Relaxed structures from a DFT study of these cases:
- an N dangling bond (backed by three Ga) with Se in place of the N near the interface of Si3N4 on the polar faces of Al0.25Ga0.75N
- an N dangling bond (backed by three Ga) near the interface of Si3N4 on the polar faces of Al0.25Ga0.75N

They can include metastable forms and reference structures, such as a clean host or a free molecule. Learned potentials proposed many of the starting structures, and made any amorphous part.

A periodic cell (Al20Ga55H20N145SeSi50, charge +1, net moment 1 μB), relaxed in r2SCAN:
291
Lattice="11.4786 0 0 -0.4415 11.4701 0 -0.3003 -0.2072 23.7841" pbc="T T T"
H 7.21 10.462 0.017
Se 8.195 7.461 0.294
N 10.187 1.21 0.469
N 0.073 6.627 0.514
N 9.18 4.38 0.668
N 6.966 2.022 0.77
N 3.812 2.722 0.826
N 0.743 3.531 0.828
N 6.032 5.007 0.763
N 2.068 8.921 0.839
N 10.572 9.748 0.817
N 4.282 11.097 0.78
N 1.627 0.449 0.936
N 3.089 5.807 0.929
N 5.121 8.082 0.923
N 7.43 10.523 1.002
Ga 8.732 2.48 1.242
Ga 10.29 7.913 1.323
Al 9.232 11 1.328
Ga 6.489 0.347 1.445
Ga 3.341 0.919 1.444
Al 0.392 1.698 1.357
Ga 5.641 3.192 1.406
Ga 10.948 4.876 1.394
Ga 1.803 7.058 1.373
Al 0.831 10.237 1.427
Ga 2.565 4.106 1.454
Ga 7.772 5.409 1.464
Al 4.735 6.283 1.456
Ga 3.815 9.373 1.516
Ga 6.796 8.798 1.566
N 8.772 2.526 3.248
N 9.207 10.954 3.235
N 0.34 1.77 3.269
N 10.95 4.859 3.302
N 10.091 7.86 3.254
N 0.843 10.098 3.327
N 6.501 0.231 3.38
N 3.472 0.973 3.386
N 5.641 3.336 3.359
N 2.56 4.071 3.4
N 7.804 5.553 3.357
N 4.803 6.345 3.372
N 1.72 7.129 3.365
N 6.913 8.646 3.443
N 3.867 9.344 3.432
Ga 1.667 0.467 3.935
Ga 6.979 2.036 3.948
Al 3.021 5.841 3.933
Ga 8.31 7.365 3.935
Ga 10.53 9.673 3.934
Ga 10.083 1.26 3.951
Ga 3.882 2.769 4
Ga 0.792 3.531 3.97
Ga 9.198 4.292 3.957
Al 6.056 5.07 3.984
Ga -0.046 6.617 3.99
Al 5.18 8.093 4.025
Al 2.111 8.872 4.01
Ga 7.438 10.469 3.986
Ga 4.32 11.165 4.052
N 1.678 0.473 5.898
N 10.083 1.24 5.896
N 6.973 1.972 5.908
N 3.88 2.763 5.935
N 0.761 3.556 5.919
N 9.238 4.312 5.896
N 6.091 5.056 5.859
N 2.982 5.856 5.851
N -0.048 6.571 5.933
N 8.32 7.375 5.874
N 5.174 8.142 5.895
N 2.146 8.864 5.903
N 10.519 9.662 5.876
N 7.406 10.47 5.924
N 4.353 11.143 5.994
Al 6.531 0.227 6.543
Ga 8.748 2.511 6.521
Ga 5.654 3.272 6.544
Ga 2.554 4.063 6.533
Al 10.969 4.813 6.525
Ga 7.86 5.575 6.492
Ga 4.757 6.332 6.526
Al 1.705 7.107 6.499
Ga 10.094 7.884 6.527
Ga 6.963 8.653 6.503
Al 3.876 9.378 6.534
Ga 9.198 10.929 6.549
Ga 3.437 0.977 6.576
Ga 0.371 1.751 6.568
Ga 0.815 10.157 6.559
N 6.526 0.224 8.44
N 10.981 4.799 8.416
N 7.818 5.565 8.425
N 1.714 7.104 8.383
N 6.936 8.632 8.443
N 3.911 9.337 8.418
N 3.411 1.01 8.532
N 0.407 1.709 8.532
N 8.748 2.511 8.457
N 5.621 3.293 8.495
N 2.6 4.015 8.487
N 4.817 6.324 8.478
N 10.094 7.918 8.466
N 0.835 10.2 8.526
N 9.202 10.923 8.494
Ga 9.189 4.322 9.031
Ga -0.051 6.611 9.029
Ga 8.305 7.367 9.018
Al 5.213 8.099 9.033
Ga 10.078 1.244 9.115
Ga 6.971 2.006 9.098
Al 3.888 2.765 9.11
Ga 0.831 3.525 9.139
Al 6.099 5.041 9.053
Ga 3.01 5.823 9.095
Ga 2.143 8.864 9.118
Ga 7.418 10.415 9.086
Ga 4.298 11.142 9.073
Al 1.708 0.462 9.178
Ga 10.548 9.699 9.193
N 6.123 5.006 10.944
N -0.024 6.648 10.949
N 8.337 7.385 10.924
N 5.206 8.093 10.918
N 3.896 2.769 11.006
N 9.186 4.318 10.952
N 2.959 5.846 11.039
N 7.426 10.414 11.044
N 4.256 11.054 11.01
N 1.682 0.46 11.102
N 10.062 1.3 11.056
N 7.033 1.984 11.066
N 0.811 3.5 11.135
N 2.174 8.81 11.082
N 10.552 9.759 11.209
Ga 10.959 4.872 11.526
Ga 6.46 0.17 11.59
Al 8.779 2.583 11.58
Ga 5.665 3.234 11.632
Ga 7.854 5.624 11.585
Ga 4.778 6.277 11.557
Ga 10.092 7.906 11.604
Ga 6.978 8.601 11.566
Al 3.923 9.272 11.61
Ga 3.472 0.974 11.716
Al 0.344 1.712 11.66
Al 1.664 7.074 11.675
Ga 2.599 4.062 11.784
Ga 9.125 11.029 11.757
Ga 0.938 10.12 11.868
H 0.217 1.511 13.236
H 3.737 1.132 13.296
N 6.093 -0.001 13.421
N 8.937 2.946 13.387
N 10.789 5.202 13.452
N 8.071 5.772 13.5
N 5.006 6.111 13.454
N 1.393 7.148 13.548
N 9.991 7.82 13.497
N 6.979 8.287 13.454
N 4.057 8.692 13.559
N 5.578 3.141 13.724
N 2.957 4.273 13.656
N 9.021 -0.005 13.801
N 1.575 9.829 13.812
H 6.552 3.388 13.939
H -0.018 4.535 13.866
Si 9.143 4.566 13.935
Si 8.394 7.416 14.004
Si 5.488 7.619 14.042
H 4.259 9.628 13.952
Si -0.215 6.84 14.111
Si 4.561 4.654 14.208
H 0.443 2.652 14.285
Si 2.383 8.34 14.313
H 9.32 10.969 14.349
Si 5.601 1.338 14.44
Si 6.957 11.179 14.483
Si 8.835 1.719 14.564
N 0.553 3.386 14.999
N 7.256 1.38 15.144
Si 2.176 3.892 15.114
Si 0.896 10.602 15.102
N 1.524 0.804 15.37
N 10.669 10.645 15.527
N 9.202 4.32 15.604
N 3.373 2.732 15.707
N 8.465 7.852 15.716
N 4.658 0.456 15.768
N 10.092 1.834 15.769
N 5.69 7.65 15.756
N 6.593 10.174 15.793
N 4.718 4.83 15.942
N -0.38 6.788 15.866
Si 10.617 3.455 16.019
N 2.807 8.043 16.008
Si -0.102 0.807 16.126
Si 3.024 1.17 16.134
H 9.049 5.117 16.206
N 1.959 5.248 16.242
Si 7.036 8.584 16.292
Si 9.809 7.58 16.742
Si 4.372 7.925 16.745
N 1.285 10.022 16.748
Si 4.547 3.338 16.832
Si 5.268 10.859 16.772
H 6.431 2.058 16.922
Si 3.452 5.386 17.047
Si 0.509 5.748 16.992
Si -0.366 10.195 17.142
Si 2.512 9.166 17.443
N 4.249 9.571 17.388
N 11.08 4.205 17.462
N 5.705 2.359 17.579
H 6.809 6.041 17.698
N 2.595 1.336 17.784
N 10.303 8.913 17.79
N -0.148 0.309 17.859
N 9.403 6.432 17.943
N 6.857 0.113 18.037
N 4.063 6.695 17.951
N 7.09 8.759 18.013
N 3.501 3.997 18.052
H 2.021 0.606 18.179
N 0.619 6.748 18.43
H 8.768 2.132 18.474
Si 7.936 5.978 18.642
Si 7.382 10.355 18.728
Si 2.679 2.718 18.778
Si 10.076 3.878 18.9
Si 5.917 1.272 19.006
N 9.647 2.2 18.983
N 8.367 4.423 19.204
Si 10.587 6.502 19.21
N 2.121 8.846 19.189
Si 10.367 0.68 19.272
N 8.985 10.662 19.376
Si 10.126 9.293 19.485
Si 6.508 8.12 19.567
Si 4.281 6.263 19.665
N 4.988 -0.087 19.821
N 1.313 3.012 19.819
Si 1.622 7.261 19.779
N 10.953 4.97 19.919
N 3.832 2.282 19.955
N 5.436 4.895 20.015
N 2.575 5.849 20.119
N 7.502 6.852 20.108
N 4.905 7.917 20.129
N 6.408 2.464 20.235
N 9.914 7.765 20.164
N 6.662 9.745 20.181
Si 7.116 4.031 20.292
N 2.149 0.306 20.367
Si 1.723 10.053 20.434
Si 1.147 4.641 20.453
N -0.022 9.878 20.457
Si 3.781 0.733 20.643
Si 4.899 3.361 20.6
Si 4.767 9.716 20.655
Si 1.133 1.585 20.904
N 10.99 0.927 20.999
H -0.382 10.695 20.967
Si 8.728 7.299 21.285
N 0.727 7.363 21.402
H 0.185 8.227 21.368
N 3.14 9.86 21.544
Si 7.22 10.171 21.76
N 8.352 0.314 22.012
N 7.348 4.318 22.035
N 8.294 8.801 22.103
N 0.806 4.815 22.17
N 9.597 5.985 22.162
N 4.075 0.939 22.324
H 7.557 0.881 22.336
N 4.496 3.639 22.252
N 5.53 10.137 22.272
Si 9.819 1.265 22.369
N 1.668 2.282 22.392
N 10.118 3.033 22.366
H 5.449 6.132 22.392
Si -0.119 6.228 22.477
Si 8.963 4.38 22.672
Si 5.746 4.742 22.786
Si 4.034 10.828 22.815
Si 3.416 2.408 22.89
Si 0.382 3.347 22.889
H 1.858 8.701 23.602
H 10.257 9.533 23.577
H 4.865 7.931 23.687

A periodic cell (Al20Ga55H20N145SeSi50, charge +2), relaxed in r2SCAN:
291
Lattice="11.4786 0 0 -0.4415 11.4701 0 -0.3003 -0.2072 23.7841" pbc="T T T"
H 7.294 10.711 0.026
Se 8.217 7.658 0.144
N 10.188 1.23 0.488
N 0.066 6.644 0.492
N 9.179 4.42 0.65
N 6.024 5.046 0.725
N 6.962 2.056 0.759
N 3.807 2.74 0.82
N 0.736 3.549 0.824
N 2.059 8.943 0.834
N 10.583 9.795 0.807
N 4.275 11.117 0.794
N 1.627 0.477 0.936
N 3.086 5.828 0.903
N 5.112 8.112 0.901
N 7.44 10.609 1.019
Ga 8.732 2.483 1.251
Ga 10.329 7.958 1.303
Al 0.397 1.724 1.372
Ga 5.624 3.214 1.395
Ga 2.562 4.13 1.445
Ga 10.954 4.903 1.387
Ga 7.738 5.332 1.447
Al 4.725 6.315 1.441
Ga 1.804 7.078 1.362
Al 0.842 10.27 1.439
Al 9.249 11.039 1.364
Ga 6.463 0.398 1.468
Ga 3.336 0.943 1.457
Ga 6.755 8.894 1.519
Ga 3.8 9.394 1.526
N 8.77 2.551 3.244
N 10.089 7.885 3.219
N 0.341 1.793 3.275
N 5.643 3.365 3.343
N 10.95 4.883 3.29
N 7.802 5.596 3.305
N 0.847 10.121 3.33
N 9.216 10.976 3.252
N 6.497 0.259 3.389
N 3.472 0.997 3.39
N 2.56 4.096 3.388
N 4.799 6.371 3.352
N 1.717 7.15 3.351
N 6.916 8.674 3.385
N 3.867 9.366 3.432
Ga 1.669 0.49 3.95
Ga 9.205 4.319 3.95
Al 3.018 5.863 3.932
Ga 8.31 7.404 3.915
Ga 10.537 9.696 3.942
Ga 10.088 1.287 3.965
Ga 6.976 2.064 3.958
Ga 3.881 2.796 4.001
Ga 0.796 3.554 3.973
Al 6.046 5.1 3.973
Ga -0.046 6.638 3.983
Al 5.183 8.116 4.011
Al 2.112 8.89 4.014
Ga 7.439 10.495 3.985
Ga 4.315 11.188 4.062
N 6.096 5.077 5.842
N 2.984 5.875 5.844
N 8.319 7.395 5.848
N 1.679 0.49 5.903
N 10.083 1.26 5.9
N 6.973 1.992 5.907
N 3.882 2.784 5.931
N 0.761 3.576 5.915
N 9.235 4.335 5.881
N -0.049 6.59 5.921
N 5.181 8.161 5.878
N 2.148 8.879 5.902
N 10.522 9.677 5.875
N 7.406 10.485 5.916
N 4.352 11.16 5.995
Al 6.531 0.243 6.545
Ga 8.747 2.531 6.525
Ga 5.655 3.293 6.545
Ga 2.556 4.082 6.536
Al 10.97 4.832 6.523
Ga 7.86 5.597 6.489
Ga 4.76 6.352 6.523
Al 1.706 7.123 6.5
Ga 10.093 7.9 6.527
Ga 6.965 8.67 6.504
Al 3.88 9.393 6.534
Ga 3.439 0.997 6.583
Ga 0.372 1.77 6.575
Ga 0.819 10.172 6.566
Ga 9.198 10.945 6.551
N 6.529 0.235 8.438
N 10.98 4.811 8.411
N 7.819 5.578 8.416
N 1.714 7.114 8.381
N 6.939 8.642 8.438
N 3.915 9.347 8.415
N 3.414 1.022 8.533
N 0.409 1.721 8.534
N 8.748 2.525 8.455
N 5.622 3.307 8.491
N 2.602 4.027 8.486
N 4.819 6.336 8.47
N 10.093 7.929 8.46
N 0.837 10.211 8.527
N 9.203 10.934 8.491
Ga 9.189 4.334 9.033
Ga -0.051 6.622 9.03
Ga 8.306 7.379 9.022
Al 5.215 8.109 9.036
Ga 10.079 1.255 9.117
Ga 6.972 2.017 9.1
Al 3.89 2.777 9.113
Ga 0.832 3.538 9.141
Al 6.101 5.054 9.053
Ga 3.012 5.834 9.096
Ga 2.146 8.874 9.12
Ga 7.42 10.425 9.089
Ga 4.301 11.152 9.076
Al 1.71 0.473 9.182
Ga 10.549 9.71 9.196
N 6.126 5.012 10.942
N -0.024 6.654 10.948
N 8.339 7.391 10.926
N 5.209 8.097 10.919
N 3.899 2.776 11.007
N 9.186 4.323 10.952
N 2.962 5.851 11.039
N 7.428 10.418 11.043
N 4.258 11.059 11.011
N 1.686 0.466 11.105
N 10.063 1.305 11.056
N 7.034 1.988 11.064
N 0.813 3.507 11.134
N 2.177 8.815 11.082
N 10.553 9.764 11.209
Ga 10.96 4.877 11.525
Ga 6.463 0.172 11.592
Al 8.78 2.586 11.581
Ga 5.668 3.239 11.634
Ga 7.855 5.629 11.587
Ga 4.78 6.28 11.561
Ga 10.094 7.912 11.607
Ga 6.98 8.607 11.57
Al 3.926 9.276 11.614
Ga 3.477 0.981 11.718
Al 0.346 1.718 11.661
Al 1.665 7.078 11.674
Ga 2.601 4.067 11.786
Ga 9.126 11.034 11.759
Ga 0.941 10.125 11.868
H 0.216 1.513 13.237
H 3.76 1.135 13.3
N 6.095 -0.013 13.422
N 8.934 2.941 13.389
N 10.79 5.198 13.451
N 8.072 5.771 13.502
N 5.009 6.105 13.458
N 1.396 7.141 13.547
N 9.992 7.819 13.501
N 6.98 8.287 13.458
N 4.058 8.687 13.563
N 5.584 3.135 13.723
N 2.964 4.264 13.659
N 9.019 -0.01 13.802
N 1.578 9.821 13.813
H 6.558 3.379 13.941
H -0.015 4.532 13.862
Si 9.143 4.562 13.933
Si 8.395 7.414 14.006
Si 5.49 7.614 14.044
H 4.259 9.623 13.956
Si -0.213 6.835 14.108
Si 4.568 4.645 14.209
H 0.446 2.644 14.278
Si 2.385 8.332 14.313
H 9.319 10.963 14.348
Si 5.596 1.326 14.437
Si 6.957 11.169 14.487
Si 8.831 1.713 14.564
N 0.557 3.376 14.995
N 7.253 1.37 15.149
Si 2.181 3.878 15.113
Si 0.893 10.589 15.102
N 1.521 0.791 15.37
N 10.666 10.631 15.53
N 9.208 4.314 15.603
N 3.377 2.715 15.709
N 8.465 7.848 15.722
N 4.66 0.438 15.773
N 10.091 1.825 15.77
N 5.691 7.641 15.76
N 6.596 10.168 15.804
N 4.726 4.811 15.947
N -0.376 6.78 15.865
Si 10.621 3.445 16.012
N 2.806 8.031 16.011
Si -0.103 0.795 16.122
Si 3.025 1.151 16.131
H 9.069 5.118 16.199
N 1.963 5.233 16.247
Si 7.034 8.577 16.299
Si 9.812 7.571 16.737
Si 4.37 7.911 16.746
N 1.283 10.009 16.75
Si 4.554 3.315 16.833
Si 5.268 10.842 16.78
H 6.435 2.03 16.933
Si 3.458 5.365 17.047
Si 0.51 5.737 16.988
Si -0.366 10.182 17.142
Si 2.513 9.155 17.441
N 4.248 9.555 17.397
N 11.083 4.191 17.459
N 5.707 2.33 17.59
H 6.814 5.994 17.625
N 2.593 1.31 17.782
N 10.305 8.897 17.797
N -0.146 0.295 17.861
N 9.404 6.422 17.939
N 4.066 6.675 17.953
N 7.076 8.744 18.027
N 6.855 0.077 18.075
N 3.508 3.976 18.057
H 1.997 0.591 18.163
N 0.611 6.738 18.432
H 8.776 2.109 18.472
Si 7.927 5.931 18.582
Si 2.684 2.692 18.772
Si 7.386 10.327 18.77
Si 10.076 3.859 18.887
Si 5.912 1.243 19.02
N 9.65 2.182 18.991
N 8.36 4.39 19.174
Si 10.579 6.492 19.209
N 2.121 8.832 19.196
Si 10.37 0.663 19.267
N 8.992 10.65 19.387
Si 10.118 9.281 19.483
Si 6.497 8.079 19.561
Si 4.268 6.231 19.658
N 1.325 2.992 19.824
Si 1.619 7.245 19.771
N 4.995 -0.143 19.855
N 3.853 2.236 19.935
N 10.943 4.955 19.916
N 5.43 4.863 20.012
N 2.566 5.829 20.117
N 7.474 6.779 20.059
N 4.896 7.888 20.144
N 6.414 2.435 20.247
N 9.872 7.759 20.178
N 6.737 9.658 20.244
Si 7.111 4.007 20.268
N 2.143 0.284 20.372
Si 1.142 4.624 20.443
Si 1.708 10.031 20.439
N -0.035 9.851 20.473
Si 3.78 0.699 20.645
Si 4.901 3.326 20.595
Si 4.725 9.66 20.684
Si 1.132 1.567 20.907
N 10.989 0.905 21.009
H -0.39 10.683 20.965
Si 8.694 7.169 21.229
N 0.709 7.344 21.384
H 0.176 8.215 21.357
N 3.108 9.829 21.571
Si 7.159 10.052 21.849
N 7.34 4.314 22.015
N 8.38 0.173 22.084
N 4.485 3.629 22.24
N 0.792 4.799 22.161
N 9.582 5.944 22.152
N 4.065 0.926 22.327
N 8.064 8.468 22.303
N 5.485 10.079 22.305
H 7.587 0.746 22.412
Si 9.827 1.223 22.383
N 1.66 2.27 22.396
N 10.098 3.002 22.369
H 5.443 6.143 22.354
Si -0.123 6.216 22.461
Si 8.952 4.347 22.654
Si 5.733 4.749 22.741
Si 4 10.816 22.831
Si 3.406 2.401 22.885
Si 0.374 3.334 22.885
H 1.855 8.732 23.598
H 10.331 9.618 23.57
H 4.826 7.966 23.664

A periodic cell (Al20Ga55H20N145SeSi50, charge +3, net moment 1 μB), relaxed in r2SCAN:
291
Lattice="11.4786 0 0 -0.4415 11.4701 0 -0.3003 -0.2072 23.7841" pbc="T T T"
H 7.284 10.709 0.029
Se 8.216 7.659 0.149
N 10.188 1.231 0.488
N 0.067 6.645 0.492
N 9.178 4.421 0.652
N 6.023 5.045 0.728
N 6.961 2.056 0.758
N 3.807 2.741 0.822
N 0.736 3.549 0.825
N 2.059 8.943 0.837
N 10.582 9.795 0.808
N 4.273 11.119 0.795
N 1.627 0.477 0.935
N 3.085 5.827 0.904
N 5.111 8.112 0.905
N 7.437 10.608 1.021
Ga 8.73 2.482 1.254
Ga 10.329 7.958 1.305
Al 0.396 1.723 1.373
Ga 5.624 3.212 1.4
Ga 2.561 4.131 1.45
Ga 10.954 4.902 1.39
Al 4.723 6.315 1.446
Ga 1.804 7.078 1.365
Al 0.842 10.27 1.44
Al 9.248 11.038 1.364
Ga 6.463 0.399 1.472
Ga 3.334 0.944 1.461
Ga 7.737 5.329 1.451
Ga 6.753 8.893 1.524
Ga 3.799 9.394 1.528
N 8.769 2.549 3.246
N 10.089 7.882 3.221
N 0.341 1.791 3.277
N 5.641 3.362 3.348
N 10.95 4.88 3.293
N 7.801 5.593 3.308
N 0.846 10.119 3.332
N 9.214 10.974 3.252
N 6.496 0.257 3.392
N 3.47 0.996 3.394
N 2.559 4.093 3.393
N 4.798 6.368 3.357
N 1.717 7.148 3.354
N 6.915 8.672 3.389
N 3.866 9.364 3.436
Ga 1.667 0.487 3.95
Al 3.017 5.861 3.934
Ga 8.31 7.402 3.915
Ga 10.536 9.694 3.941
Ga 10.087 1.284 3.964
Ga 6.975 2.062 3.96
Ga 3.88 2.793 4.003
Ga 0.795 3.551 3.974
Ga 9.204 4.316 3.95
Al 6.045 5.097 3.976
Ga -0.046 6.636 3.984
Al 5.182 8.113 4.013
Al 2.111 8.888 4.015
Ga 7.439 10.493 3.985
Ga 4.314 11.185 4.063
N 6.093 5.073 5.847
N 2.983 5.87 5.849
N 1.677 0.486 5.906
N 10.082 1.256 5.901
N 6.972 1.988 5.911
N 3.881 2.779 5.936
N 0.761 3.571 5.92
N 9.234 4.331 5.884
N -0.05 6.586 5.924
N 8.318 7.39 5.85
N 5.179 8.156 5.883
N 2.146 8.874 5.905
N 10.52 9.673 5.876
N 7.405 10.481 5.918
N 4.351 11.156 5.999
Al 6.53 0.238 6.542
Ga 8.746 2.527 6.522
Ga 5.654 3.289 6.544
Ga 2.554 4.077 6.534
Al 10.968 4.828 6.52
Ga 7.859 5.593 6.486
Ga 4.758 6.348 6.522
Al 1.704 7.118 6.499
Ga 10.092 7.895 6.523
Ga 6.964 8.665 6.501
Al 3.878 9.388 6.532
Ga 9.197 10.941 6.547
Ga 3.438 0.991 6.58
Ga 0.371 1.765 6.572
Ga 0.817 10.168 6.562
N 6.527 0.228 8.439
N 10.978 4.806 8.413
N 7.817 5.573 8.419
N 1.714 7.105 8.386
N 6.937 8.636 8.439
N 3.913 9.34 8.418
N 3.412 1.015 8.537
N 0.408 1.715 8.536
N 8.748 2.519 8.456
N 5.621 3.3 8.497
N 2.6 4.02 8.493
N 4.816 6.329 8.477
N 10.091 7.922 8.461
N 0.836 10.204 8.528
N 9.203 10.929 8.491
Ga 9.186 4.328 9.027
Al 6.1 5.048 9.048
Ga -0.054 6.617 9.026
Ga 8.305 7.373 9.016
Al 5.214 8.103 9.031
Ga 10.077 1.248 9.113
Ga 6.973 2.008 9.091
Al 3.89 2.767 9.103
Ga 0.826 3.531 9.129
Ga 3.01 5.827 9.09
Ga 2.144 8.868 9.114
Ga 7.421 10.418 9.08
Ga 4.3 11.144 9.069
Al 1.707 0.466 9.178
Ga 10.547 9.703 9.186
N 6.124 5.008 10.947
N -0.026 6.648 10.949
N 8.336 7.385 10.925
N 5.206 8.087 10.921
N 3.901 2.763 11.013
N 9.184 4.316 10.95
N 7.429 10.41 11.039
N 4.258 11.049 11.01
N 1.682 0.459 11.109
N 10.064 1.3 11.056
N 7.033 1.979 11.064
N 0.812 3.502 11.138
N 2.963 5.837 11.056
N 2.174 8.804 11.083
N 10.552 9.756 11.205
Ga 10.953 4.874 11.518
Ga 6.466 0.161 11.581
Al 8.78 2.58 11.576
Ga 5.676 3.231 11.612
Ga 7.859 5.626 11.58
Ga 4.785 6.277 11.551
Ga 10.089 7.907 11.6
Ga 6.979 8.602 11.562
Al 3.921 9.268 11.606
Ga 3.475 0.958 11.712
Al 0.342 1.712 11.659
Ga 2.603 4.045 11.732
Al 1.659 7.072 11.669
Ga 9.128 11.025 11.748
Ga 0.933 10.114 11.856
H 0.22 1.546 13.242
H 3.758 1.129 13.294
N 6.111 -0.024 13.416
N 8.922 2.939 13.388
N 10.771 5.197 13.447
N 8.052 5.768 13.504
N 4.988 6.104 13.467
N 9.987 7.812 13.497
N 6.972 8.283 13.455
N 1.405 7.104 13.556
N 4.05 8.68 13.564
N 5.6 3.128 13.742
N 3.006 4.245 13.697
N 9.033 -0.018 13.797
N 1.56 9.793 13.812
H 6.587 3.356 13.924
H -0.039 4.527 13.853
Si 9.128 4.559 13.933
Si 8.388 7.412 14.008
Si 5.484 7.628 14.049
H 4.248 9.618 13.954
Si -0.225 6.827 14.108
Si 4.649 4.641 14.247
H 0.455 2.667 14.274
Si 2.381 8.32 14.32
H 9.336 10.957 14.342
Si 5.635 1.311 14.428
Si 6.974 11.153 14.48
Si 8.843 1.703 14.556
N 0.548 3.403 14.994
N 7.27 1.357 15.148
Si 0.888 10.58 15.098
Si 2.139 3.929 15.172
N 1.526 0.789 15.348
N 10.665 10.636 15.53
N 9.194 4.319 15.605
N 3.339 2.766 15.703
N 8.461 7.85 15.722
N 4.664 0.474 15.754
N 10.101 1.833 15.761
N 5.688 7.643 15.762
N 6.594 10.167 15.802
N -0.381 6.786 15.864
Si 10.607 3.456 16.018
N 4.757 4.819 15.969
N 2.806 8.028 16.017
Si -0.102 0.797 16.119
Si 3.028 1.157 16.094
H 9.053 5.126 16.197
N 1.969 5.271 16.264
Si 7.033 8.578 16.306
Si 9.808 7.578 16.741
N 1.282 10.014 16.745
Si 4.577 3.331 16.848
Si 4.372 7.927 16.75
Si 5.275 10.858 16.779
H 6.45 2.039 16.937
Si 0.497 5.758 17.003
Si 3.472 5.387 17.065
Si -0.366 10.188 17.145
Si 2.508 9.164 17.446
N 4.241 9.576 17.38
N 11.088 4.202 17.457
N 5.711 2.331 17.585
H 6.82 5.999 17.624
N 2.599 1.335 17.747
N 10.302 8.905 17.796
N -0.132 0.307 17.857
N 9.408 6.428 17.943
N 3.505 3.975 18.039
N 4.081 6.691 17.962
N 7.071 8.751 18.03
N 6.848 0.086 18.073
H 1.944 0.638 18.082
N 0.608 6.753 18.437
H 8.765 2.12 18.499
Si 7.929 5.937 18.587
Si 2.691 2.691 18.775
Si 7.385 10.336 18.772
Si 10.078 3.868 18.891
Si 5.901 1.245 19.033
N 9.659 2.191 18.981
N 8.364 4.395 19.175
Si 10.578 6.502 19.221
N 2.125 8.839 19.193
Si 10.375 0.673 19.268
N 8.994 10.663 19.375
Si 10.116 9.29 19.485
Si 6.501 8.087 19.569
Si 4.277 6.244 19.676
N 1.341 2.998 19.824
Si 1.62 7.253 19.776
N 4.998 -0.147 19.855
N 3.885 2.226 19.905
N 10.951 4.96 19.914
N 5.428 4.864 20.003
N 2.57 5.835 20.108
N 7.474 6.783 20.061
N 6.425 2.439 20.246
N 9.867 7.77 20.182
N 4.9 7.897 20.151
N 6.745 9.665 20.247
Si 7.118 4.012 20.274
N 2.146 0.295 20.352
Si 1.148 4.629 20.448
Si 1.708 10.041 20.435
N -0.033 9.86 20.466
Si 3.782 0.696 20.645
Si 4.908 3.327 20.597
Si 4.724 9.664 20.693
Si 1.134 1.57 20.908
N 10.991 0.91 21.005
H -0.389 10.69 20.962
Si 8.692 7.173 21.238
N 0.709 7.346 21.381
H 0.179 8.219 21.357
N 3.105 9.84 21.568
Si 7.16 10.057 21.856
N 7.339 4.32 22.017
N 8.381 0.177 22.083
N 9.584 5.946 22.15
N 4.481 3.63 22.236
N 0.796 4.802 22.162
N 4.064 0.931 22.323
N 8.059 8.47 22.308
N 5.483 10.085 22.305
H 7.591 0.749 22.421
Si 9.827 1.226 22.388
N 1.661 2.272 22.394
N 10.099 3.006 22.367
H 5.438 6.141 22.352
Si -0.121 6.218 22.466
Si 8.952 4.35 22.657
Si 5.73 4.75 22.748
Si 3.999 10.822 22.836
Si 3.405 2.403 22.89
Si 0.374 3.336 22.888
H 1.854 8.731 23.601
H 10.331 9.618 23.571
H 4.825 7.965 23.668
